Calculated properties

In4AlP3Sb2 (R3m) / GGA-PBEsol / mean atomic volume: 27.8 Å^3/atom